First-principles data

According to r2SCAN+rVV10, ordered Sn0.5Ge0.5Te (R3m) has an effective hole mass m_h* along the direction of largest mass of 0.28 m_e, an energy separation between the highest and second-highest valence bands at the VBM k-point of 0.81 eV, a closest approach in energy of the next band to the lowest conduction band in the vicinity of the CBM of 0.06 eV, a smallest energy separation to the next band among states near the valence band maximum of 0.69 eV and a heavier-carrier mean m* of 0.20 m_e.

At the r2SCAN+rVV10 level, KInTe2 (I4/mcm) shows an effective hole mass m_h* along the direction of largest mass of 1.23 m_e, an energy separation between the highest and second-highest valence bands at the VBM k-point of 0.39 eV, a closest approach in energy of the next band to the lowest conduction band in the vicinity of the CBM of 1.93 eV and a smallest energy separation to the next band among states near the valence band maximum of 0.09 eV.

According to r2SCAN meta-GGA, CaSi2H4I2 (Fmm2) (remark: or more) has an effective hole mass m_h* along the direction of largest mass of 50 m_e.